Simulation summary

At the r2SCAN level, vacancy-assisted Co migration in hafnium monocarbide (space group No. 225) (substitutional on the C site, paired with V_C) (remark: not checked against measurements) shows a solute–vacancy binding energy (positive = attractive) of 0.14 eV.
At the PBEsol on r²SCAN geometries level, Sn migration by the vacancy mechanism in TaC (space group Fm-3m) (on Ta's site, paired with a vacancy of Ta) (remark: not checked against measurements) shows a solute–vacancy binding energy (positive = attractive) of 0.11 eV.
According to PBEsol on r²SCAN geometries, Au migration by the vacancy mechanism in Ru2Al3 (space group I4/mmm) (on Ru's site, paired with a vacancy of Ru) (remark: not checked against measurements) has a solute–vacancy binding energy (positive = attractive) of 0.27 eV.
At the r2SCAN level, vacancy-assisted Nb migration in tantalum hemicarbide (space group No. 164) (substitutional on the Ta site, paired with V_Ta) (remark: not checked against measurements) shows a solute–vacancy binding energy (positive = attractive) of 0.06 eV.
According to optB86b-vdW on r²SCAN geometries, vacancy-assisted Cu migration in platinum dialuminide (space group No. 225) (substitutional on the Al site, paired with V_Al) (remark: not checked against measurements) has a solute–vacancy binding energy (positive = attractive) of -0.01 eV.
At the RPBE on r²SCAN geometries level, vacancy-assisted Co migration in Al3Ni2 (space group No. 164) (substitutional on the Ni site, paired with V_Ni) (remark: not checked against measurements) shows a solute–vacancy binding energy (positive = attractive) of 0.03 eV.
According to r2SCAN, vacancy-assisted Pt migration in Nb4N3 (space group No. 139) (substitutional on the Nb site, paired with V_Nb) (remark: not checked against measurements) has a solute–vacancy binding energy (positive = attractive) of 0.78 eV.
At the RPBE on r²SCAN geometries level, vacancy-assisted Nb migration in dinickel silicide (space group No. 62) (Ni sublattice, paired with V_Ni, lattice parameters b < a < c) (remark: not checked against measurements) shows a solute–vacancy binding energy (positive = attractive) of 0.21 eV.
According to optB86b-vdW on r²SCAN geometries, vacancy-assisted Rh migration in tungsten disilicide (space group No. 139) (substitutional on the Si site, paired with V_Si) (remark: not checked against measurements; may not be converged with the cell's size) has a solute–vacancy binding energy (positive = attractive) of 0.25 eV.
At the RPBE on r²SCAN geometries level, vacancy-assisted Ir migration in molybdenum monocarbide (space group No. 187) (substitutional on the C site, paired with V_C) (remark: not checked against measurements; may not be converged with the cell's size; the host rearranges differently round the pair and the lone vacancy) shows a solute–vacancy binding energy (positive = attractive) of 1.14 eV.
At the optB86b-vdW on r²SCAN geometries level, vacancy-assisted Co migration in AlIr (space group No. 221) (substitutional on the Ir site, paired with V_Ir) (remark: not checked against measurements; may not be converged with the cell's size) shows a solute–vacancy binding energy (positive = attractive) of -0.13 eV.
At the optB86b-vdW on r²SCAN geometries level, vacancy-assisted Sb migration in rhodium aluminide (space group No. 221) (starting from Sb_Rh + V_Rh, lowest-energy pair with Sb moved to the Al site) (remark: not checked against measurements; may not be converged with the cell's size; the host rearranges differently round the pair and the lone vacancy) shows a solute–vacancy binding energy (positive = attractive) of 0.18 eV.
According to PBEsol on r²SCAN geometries, Ir migration by the vacancy mechanism in VN (space group P-6m2) (on N's site, paired with a vacancy of N) (remark: not checked against measurements; may not be converged with the cell's size; the host rearranges differently round the pair and the lone vacancy) has a solute–vacancy binding energy (positive = attractive) of 1.60 eV.
According to RPBE on r²SCAN geometries, vacancy-assisted Ir migration in titanium monosilicide (space group No. 62) (replacing silicon, paired with a silicon vacancy, with b < c < a) (remark: not checked against measurements) has a solute–vacancy binding energy (positive = attractive) of 0.40 eV.
At the optB86b-vdW on r²SCAN geometries level, vacancy-assisted K migration in AlTa2C (space group No. 194) (substitutional on the Al site, paired with V_Al) (remark: not checked against measurements) shows a solute–vacancy binding energy (positive = attractive) of 0.43 eV.
According to optB86b-vdW on r²SCAN geometries, vacancy-assisted Sb migration in AlTiN2 (space group No. 141) (alloy with ordered site occupancy, diffusing atom at a N lattice site, forming a pair with a missing N atom) (remark: not checked against measurements) has a solute–vacancy binding energy (positive = attractive) of 0.98 eV.
At the RPBE on r²SCAN geometries level, Nb migration by the vacancy mechanism in HfN (space group Fm-3m) (on Hf's site, paired with a vacancy of Hf) (remark: not checked against measurements) shows a solute–vacancy binding energy (positive = attractive) of 0.04 eV.
At the r2SCAN level, vacancy-assisted Ti migration in niobium trialuminide (space group No. 139) (substitutional on the Al site, paired with V_Al) (remark: not checked against measurements) shows a solute–vacancy binding energy (positive = attractive) of 0.22 eV.
According to r2SCAN, vacancy-assisted Zr migration in nickel monoaluminide (space group No. 221) (starting from Zr_Ni + V_Ni, lowest-energy pair with Zr moved to the Al site) (remark: not checked against measurements; the host rearranges differently round the pair and the lone vacancy) has a solute–vacancy binding energy (positive = attractive) of 0.40 eV.
At the r2SCAN level, vacancy-assisted Pd migration in tantalum mononitride (space group No. 189) (substitutional on the Ta site, paired with V_Ta) (remark: not checked against measurements; may not be converged with the cell's size) shows a solute–vacancy binding energy (positive = attractive) of 0.11 eV.
At the PBEsol on r²SCAN geometries level, vacancy-assisted vanadium migration in AlMo3 (space group No. 223) (substitutional on the Mo site, paired with V_Mo) (remark: not checked against measurements) shows a solute–vacancy binding energy (positive = attractive) of -0.03 eV.
At the optB86b-vdW on r²SCAN geometries level, vacancy-assisted Bi migration in titanium mononitride (space group No. 225) (substitutional on the Ti site, paired with V_Ti) (remark: not checked against measurements) shows a solute–vacancy binding energy (positive = attractive) of 0.48 eV.
According to r2SCAN, vacancy-assisted Li migration in AlTi2N (space group No. 194) (substitutional on the Al site, paired with V_Al) (remark: not checked against measurements) has a solute–vacancy binding energy (positive = attractive) of -0.05 eV.
At the r2SCAN level, vacancy-assisted Be migration in divanadium nitride (space group No. 162) (on the V sublattice, in a pair with one V vacancy) (remark: not checked against measurements; a structure wasn't relaxed in its final electronic state) shows a solute–vacancy binding energy (positive = attractive) of 0.41 eV.
At the PBEsol on r²SCAN geometries level, vacancy-assisted Pd migration in ruthenium monosilicide (space group No. 221) (substitutional on the Ru site, paired with V_Ru) (remark: not checked against measurements; may not be converged with the cell's size) shows a solute–vacancy binding energy (positive = attractive) of 0.35 eV.
According to optB86b-vdW on r²SCAN geometries, vacancy-assisted Na migration in palladium silicide (space group No. 189) (substitutional on the Pd site, paired with V_Pd) (remark: not checked against measurements) has a solute–vacancy binding energy (positive = attractive) of 0.13 eV.
At the PBEsol on r²SCAN geometries level, vacancy-assisted Ag migration in AlSc (space group No. 221) (substitutional on the Sc site, paired with V_Sc) (remark: not checked against measurements) shows a solute–vacancy binding energy (positive = attractive) of 0.09 eV.
At the r2SCAN level, Re migration by the vacancy mechanism in MoP (space group P-6m2) (on Mo's site, paired with a vacancy of Mo) (remark: not checked against measurements) shows a solute–vacancy binding energy (positive = attractive) of 0.12 eV.
According to r2SCAN, vacancy-assisted Cr migration in niobium disilicide (space group No. 180) (substitutional on the Nb site, paired with V_Nb) (remark: not checked against measurements) has a solute–vacancy binding energy (positive = attractive) of 0.19 eV.
At the optB86b-vdW on r²SCAN geometries level, vacancy-assisted K migration in tungsten semicarbide (space group No. 162) (substitutional on the W site, paired with V_W) (remark: not checked against measurements) shows a solute–vacancy binding energy (positive = attractive) of 1.95 eV.
According to r2SCAN, Ga migration by the vacancy mechanism in CoSi2 (space group Fm-3m) (on Si's site, paired with a vacancy of Si) (remark: not checked against measurements; a structure wasn't relaxed in its final electronic state) has a solute–vacancy binding energy (positive = attractive) of 0.09 eV.
According to optB86b-vdW on r²SCAN geometries, vacancy-assisted Sb migration in zirconium mononitride (space group No. 225) (substitutional on the N site, paired with V_N) (remark: not checked against measurements) has a solute–vacancy binding energy (positive = attractive) of 0.19 eV.